Calculated properties

Calculations on Mg4In3Bi (Pmma) with r²SCAN yield a principal component of the electric field gradient at the bismuth site of 17.9 ×10²¹ V/m², an EFG asymmetry parameter η at the Bi site of 0.98, a Bi quadrupolar coupling constant C$_Q$ (absolute value) of 183 MHz and a highest zero-field quadrupole resonance frequency of the Bi nuclei of 28.0 MHz.